Computed values

compound & space group & system & theory & remark & result \\
\hline
[Ba(HO$_2$)(OH)(H$_2$O)$_6$](aq) & - & distorted square antiprismatic, singlet, ligand bound by 1 OH, protonated at coordinated O; ligand, in any protonation state: peroxide & ωB97M-V/SMD//B3LYP-D4 with no outer waters & - & intrinsic atomic orbital charge on Ba 1.84 e; intrinsic atomic orbital charge on the HO2 ligand -0.72 e; mean intrinsic atomic orbital charge per water ligand -0.05 e; intrinsic atomic orbital charge on the hydroxide ligand -0.83 e; intrinsic atomic orbital charge on the most positive H 0.425 e \\
(2×2)-O_fcc/Ir(111) at θ_O = 0.25 & - & I atom (bonded to Ti, and to Ir of the surface) of intact adsorbed TiI4, adsorption density 0.98 nm⁻² & r2SCAN ΔSCF on r2SCAN+rVV10 geometries & not checked against measurements; at best metastable, as a reacted form is lower; a bond of the surface opens & core-level I 3d5/2 binding-energy shift (relative to I bonded to Ti in gaseous titanium tetraiodide, after adding the adsorbate-free surface's work function) -1.67 eV; initial-state part of the I 3d5/2 shift (relative to I bonded to Ti in gaseous titanium tetraiodide, after adding the adsorbate-free surface's work function) 0.54 eV; final-state (screening) part of the I 3d5/2 shift (relative to I bonded to Ti in gaseous titanium tetraiodide, after adding the adsorbate-free surface's work function) -2.21 eV \\
amorphous In-Zn oxide (In:Zn = 2:1) & - & O atom (bonded to 3 In and 1 Zn; 3.88 Å from the defect) at interstitial H (charge -1; as H on metal; nearest metals In at 1.8 Å, In at 1.9 Å, In at 3.0 Å, In at 3.4 Å and Zn at 3.7 Å) & HSE06 on r2SCAN geometries & such values missed their lab check; a learned potential made the glass; usually not the lowest form at this charge; includes a lasting rearrangement of the glass & quadrupole coupling C_Q of ¹⁷O 3.69 MHz \\
the intermediate in the aqueous cleavage of the In-N bond of In(OH)2(H2O)-NHIn(OH)2(H2O) (a cluster model of InN) by HCl & - & 3 further explicit waters, etchant at 1 mol/L, its parts already together, a path on which the metal first binds the new group; at this point: with the bond whole and a new group other than water on the metal & ωB97M-V/SMD//B3LYP-D4 & - & In-N Wiberg bond order (bond to the leaving group) 0.40 \\
the reaction Rh(C2H4)2(Cp)* → Rh(C2H4)(Cp)* + C2H4* on Rh(211) precovered with 7.9 NH per nm² & - & 1.78 nm² cell & harmonic transition-state theory on RPBE//rev-vdW-DF2 & the layer rearranges into a higher form than its reference, and a lower one may exist; may be too fast, as any rise to the separated fragments isn't counted; the reactant is unbound in this method, so this means little & log10 of the forward rate constant in s⁻¹ (200 °C) -17.1; log10 of the forward rate constant in s⁻¹ (300 °C) -12.2; log10 of the forward rate constant in s⁻¹ (400 °C) -8.8 \\
exchange reaction RhCl3(g) + GeH4(g) → RhHCl2(g) + GeH3Cl(g) & - & - & ωB97X-D3(BJ) & - & Rh-H distance (new bond in the first product) 1.51 Å; Rh-H Mayer bond order (new bond in the first product) 0.94; Hirshfeld charge on the Rh in the first product 0.44 e; Ge-Cl distance (new bond in the second product) 2.15 Å; Ge-Cl Mayer bond order (new bond in the second product) 1.01; Hirshfeld charge on the Ge in the second product 0.33 e \\
shorted MIM capacitor with a wurtzite AlN(0001) dielectric and Pd(001) electrodes & - & 8 cation layers thick, fcc Pd strained to match the film, abrupt interfaces, single domain & RPBE on r2SCAN+rVV10 geometries & the same calculation in HSE06 missed its lab check & electron barrier (interface that the polarization points away from) 3.17 eV; electron barrier (interface that the polarization points toward) 2.72 eV; hole barrier (interface that the polarization points away from) 1.15 eV; hole barrier (interface that the polarization points toward) 1.61 eV \\
In diffusion along the Σ11 [1$\bar{1}$0] symmetric tilt boundary with a (113) boundary plane in fcc Cu & - & - & DFT (PBEsol) & the same calculation in r2SCAN missed its lab check & migration barrier of the pair of substitutional In and a vacancy on Cu sites (along [1-10]) 0.89 eV; migration barrier of the pair of substitutional In and a vacancy on Cu sites (along [33-2]) 1.26 eV \\
bare α-Al2O3(0001) & - & reaction SiH4 → SiH3* + H* (dissociative adsorption), simulation cell of area 1.37 nm² & HSE06-D3(BJ)//r2SCAN+rVV10 & r2SCAN+rVV10 missed its lab check on barriers; other bonds change too & activation barrier (from the adsorbed state) 0.30 eV; transition-state energy (relative to the separated reactants) -0.33 eV; reverse barrier 1.89 eV \\
the (0001) twin boundary in WC-type TaN & - & pulled along its normal at 0 K with the lateral lattice held, 16-site bicrystal 2.9 Å across at its narrowest with boundaries 11 Å apart, 520 eV cutoff, strain counted from the clean bicrystal's length, tension positive & r2SCAN meta-GGA & not fully relaxed & normal stress (at 21% strain) 56.9 GPa \\
gas-phase abstraction W((CH3)3CN)2(N(CH3)2)2 + H → W((CH3)3CN)2(CH3NCH2)(N(CH3)2) + H2 & - & - & r2SCAN-D4//ωB97X-D3(BJ) & the same calculation in ωB97M-V missed its lab check on transition metals' reaction enthalpies & reaction enthalpy at 298 K -73.6 kJ/mol \\
a Si dangling bond (backed by two Si and one O) with added O near the interface of HfO2/SiO2 on Si(001) & - & 0.5 Å into the Si from interface 4, the lower (001) face of Si against SiO2 & HISS & one site in one model; the site was built around H, so may be tight; a lower structure may be missing; not checked against measurements & binding energy (positive if bound) relative to a free O atom (charge 0 before and after) 5.18 eV \\
polar Pca2₁ HfO$_2$ containing Y on 12.5% of cation sites together with compensating O-site vacancies on 3.12% of O sites & - & (001) layer, 0% biaxial strain, one quasi-random Hf$_{28}$Y$_4$O$_{62}$ structure, lowest polarization-inversion path found with no constraint on the path, 32 formula units & r2SCAN+rVV10 & - & volume per cation site (at the transition state) 33.82 Å³; calculated band gap (at the transition state) 4.48 eV \\
trigonal YOF & - & chromium substitutional on yttrium & DD-RSH-CAM & this method missed its lab check on levels & zero phonon line (hole capture at charge -1) 4.64 eV; relaxation energy (hole capture at charge -1) 2.21 eV; mean phonon energy (hole capture at charge -1) 53 meV; lower bound on the Huang Rhys factor (hole capture at charge -1) 41.6; classical barrier to nonradiative capture (hole capture at charge -1) 0.67 eV; emission peak if radiative (hole capture at charge -1) 2.43 eV \\
CdTe & - & defect pair of a silver substitutional on cadmium and a phosphorus substitutional on tellurium, charge +2, atom: Te with 1 P at 2.58 Å and 3 Cd at 2.86 to 2.96 Å, 2.6 Å from the defect & PBEsol ΔSCF on r2SCAN geometries & such values missed their lab check, which had only other elements & core-level Te 3d binding-energy shift (relative to the perfect crystal) 0.91 eV \\
H_i in a-In-Ga-Zn-O (In:Ga:Zn = 10:1:1) & - & number of atoms: 177, sample index: 5 & DD-PBE0 + transition-state theory with r2SCAN prefactors & a learned potential made the glass; the activation energy is too high, to judge by measurements & log10 of the defect's diffusivity in cm²/s (charge +1, at 100 °C) -18.5; log10 of the defect's diffusivity in cm²/s (charge +1, at 200 °C) -14.8; log10 of the defect's diffusivity in cm²/s (charge +1, at 300 °C) -12.4 \\
a free-standing (010) film of 6 cation layers cut from non-polar orthorhombic (Pbcn) ZrO2 & - & indexed on a 5.0 × 5.6 × 5.2 Å cell, with 2 H2O taken up on each face per 26 Å² cell & r2SCAN on r2SCAN+rVV10 geometries & the same calculation in r2SCAN+rVV10 missed its lab check; the Pbcn crystal isn't quite a minimum; it may have no barrier to the lower form; only metastable & surface energy (mean of both faces, relative to the crystal and free H2O at 0 K) -0.08 J/m² \\
amorphous In-Ga oxide (In:Ga = 1:5) & - & Ga atom (bonded to 5 O at 1.83 to 2.28 Å), defect-free, quenched sample 4 & LAK on r2SCAN geometries & such values missed their lab check; a learned potential made the glass & quadrupole coupling C_Q of ⁷¹Ga -16.4 MHz \\
unpassivated clean InN(11$\bar{2}$0) surface & - & reaction Mg(C5H5)2(g) → MgC5H5* + C5H5* (dissociative adsorption; MgC5H5 goes to the N atom and C5H5 to the In atom) at two top atoms that face each other across a trough (bare In and bare N), surface supercell of 1.40 nm² & HSE06-D3(BJ)//r2SCAN+rVV10 & not checked against measurements & adsorption energy before reaction (negative if bound) -2.33 eV; reaction energy (from the separated reactants to the product) -0.99 eV \\
wurtzite ZnO & P63mc & Mg on Zn's site next to Sn on Zn's site, charge +1, spin 1/2, about Cs symmetry, nucleus: O with 4 Zn at 1.96 to 1.99 Å, 3.79 Å from the atom with the most spin & DD-PBE0 on HSE06 geometries & probably depends on the cell's size & isotropic ¹⁷O hyperfine coupling a -19.1 MHz; axial ¹⁷O hyperfine coupling b (A∥ = a + 2b) -0.79 MHz; quadrupole coupling eQVzz/h of ¹⁷O -0.35 MHz; net spin on the atom (in its Voronoi cell) 0.008 electrons \\
amorphous In-Ga-Zn oxide (In:Ga:Zn = 3:2:1) & - & O atom (bonded to 3 In and 1 Zn; 2.53 Å from the defect) at an O vacancy holding two H (charge +2; as one H on metal and a hydroxyl; the missing O was bonded to 2 In and 1 Ga; nearest metals In at 2.0 Å, In at 2.1 Å, Ga at 2.8 Å, Ga at 3.0 Å and Ga at 3.4 Å) & r2SCAN meta-GGA & not checked against measurements; a learned potential made the glass; without the cell's charged background, about 0.2 eV higher per unit of positive charge; with the core hole its sign may differ & initial-state O 1s binding-energy shift (relative to its element's mean in the defect-free film) -0.04 eV; initial-state O 1s binding-energy shift (relative to the same atom without the defect) 0.21 eV \\
orthorhombic Si$_2$CN$_4$ & Aea2 & palladium substitutional on silicon, Δμ$_i$ = 0 for all elements, relative to the elemental phases & r2SCAN with HSE06 band edges & not converged with the cell's size; not checked against measurements & formation energy with Fermi level in mid gap 7.12 eV; most stable charge with Fermi level in mid gap -1 e \\
clean TiN(100) surface & - & surface Ti atom (bonded to 5 N, and to F and W of the adsorbate; 0.1 Å above the adsorbate-free surface's top heavy atom; one of 2 alike) beside the adsorbed product of the step WF5* → WF4* + F* (earlier: WF6 dissociates at its bond to F), adsorption density 0.86 nm⁻² & PBEsol ΔSCF on r2SCAN+rVV10 geometries & its lab check passed, but had no case like this; the product may have lower forms & core-level Ti 2p3/2 binding-energy shift (relative to the substrate's own line) 0.00 eV \\
La diffusion along the Rh(111)/Al-terminated α-Al$_2$O$_3$(0001) coincidence interface & - & coincidence-site match of 3:1 surface cells, θ = 30°, Al$_2$O$_3$ strain -2.2%, -2.2% & DFT (PBEsol) & the same calculation in r2SCAN missed its lab check; an idealized interface; the cell's two interfaces act on each other across the thin layer & energy of the substitutional La above the most stable state of La there 0.62 eV; energy of the pair of substitutional La and a vacancy on Rh sites above the most stable state of La there 0.00 eV \\
Si(100)-(2×1), with one OH and one H on each dimer, and every OH on the same side of the row & - & C atom (in a molecule with no bond to the surface; bonded to 2 H, N and C) of intact adsorbed BuNH2, coverage 0.85 per nm² & r2SCAN ΔSCF on r2SCAN+rVV10 geometries & not checked against measurements; the surface is metastable, as it has a lower form & core-level C 1s binding-energy shift (relative to C bonded to 2 H, N and C in gaseous BuNH2) -0.84 eV; initial-state part of the C 1s shift (relative to C bonded to 2 H, N and C in gaseous BuNH2) 0.44 eV; final-state (screening) part of the C 1s shift (relative to C bonded to 2 H, N and C in gaseous BuNH2) -1.28 eV \\
aqueous In(OH)$_2$(H$_2$O)-AsH$_2$ + HF reaction (In–As cleavage, InAs cluster model) & - & pathway with the entering group first bound to the metal, at 1 M etchant with 6 more explicit waters & PBE0-D3(BJ)/SMD//B3LYP-D4 & this method missed its lab check; includes the metal's uptake of water; the metal may hold too few waters & Gibbs energy of the product complex relative to the separated reactants (25 °C) 12.8 kJ/mol \\
Mg-Zr co-doped wurtzite GaN with 16.7% Mg and 16.7% Zr on the cation sites & - & 0% biaxially strained (0001) film, disorder represented by a single Ga$_{32}$Mg$_8$Zr$_8$N$_{48}$ SQS, concerted polarization flip through the flat-layered hexagonal structure & DFT (PBEsol) & the same calculation in r2SCAN+rVV10 missed its lab check; real films switch at far lower fields & intrinsic coercive field from the path's steepest slope (forward) 25.4 MV/cm; intrinsic coercive field from the path's steepest slope (backward) 25.6 MV/cm \\
amorphous In-Zn oxide (In:Zn = 1:5) & - & Zn atom (bonded to 4 O; 2.64 Å from the defect) at interstitial H (charge -1; as a hydroxyl; nearest metals Zn at 2.4 Å, Zn at 2.4 Å, Zn at 2.5 Å, Zn at 2.6 Å and Zn at 2.6 Å) & r2SCAN meta-GGA & such values missed their lab check; a learned potential made the glass; it may ionize in a larger cell; metals trap two of the electrons, and in HSE06 such forms are almost never as stable as charge +1; includes a lasting rearrangement of the glass; the sign means little, as η is near 1 & quadrupole coupling C_Q of ⁶⁷Zn 21.0 MHz; field-gradient asymmetry η 0.90 \\
cubic HfN & Fm$\bar{3}$m & Ge dissolved, chemical potentials bounded by the elemental phases or spontaneous vacancy formation, competing compounds not considered & PBEsol on r2SCAN geometries & the same calculation in r2SCAN missed its lab check & equilibrium activation energy of diffusion by Hf vacancies, from its most stable site (Hf-rich) 7.14 eV; equilibrium activation energy of diffusion by N vacancies, from its most stable site (Hf-rich) 3.49 eV; equilibrium activation energy of diffusion by Hf vacancies, from its most stable site (N-rich) 3.34 eV; equilibrium activation energy of diffusion by N vacancies, from its most stable site (N-rich) 7.28 eV \\
nickel adatom defect on an unsupported 2H-WS$_2$ monolayer with 2% in-plane biaxial tensile strain & - & - & r2SCAN+rVV10 & not checked against measurements & formation energy when neutral (from fcc Ni) 1.78 eV \\
short-circuited Ir/o-Hf$_{0.5}$Zr$_{0.5}$O$_2$/Ir heterostructure (polar Pca2_1 phase, all layers (111)-oriented) & - & 6 cation planes thick, ordered alloy, fcc Ir strained to fit the film, abrupt single-domain model, polarization counted from cubic fluorite, with 1/2 O removed for each outermost cation at its top interface, at the top electrode & PBEsol with a finer k-mesh on r2SCAN+rVV10 geometries & the same calculation in r2SCAN+rVV10 missed its lab check; includes any change in the interface's bonding & change in the electron barrier on polarization switching (pointing away from the electrode minus toward it) 0.00 eV \\
BP (F-43m) with C on 3.12% of the P sites (1.3×10²¹ cm⁻³) & - & periodic array of neutral dopants, at the undoped r2SCAN lattice, no spin-orbit coupling & r2SCAN meta-GGA & not checked against measurements & shift of the valence band edge on doping (aligned at the host's cores) 0.111 eV; spectral weight kept by the valence band edge 98 %; share of the valence band edge on C 2.3 %; shift of the conduction band edge on doping (aligned at the host's cores) 0.103 eV; spectral weight kept by the conduction band edge 99 %; share of the conduction band edge on C 0.3 % \\